Calculated properties

K2Li4LuScSb4 (space group C2/m, no. 12) / MS1 (remark: doubtful: it includes the strain energy of another functional's geometry) / mixing energy relative to KLi2LuSb2 and KLi2ScSb2 in the P-3m1 structure: 1.722 meV atom⁻¹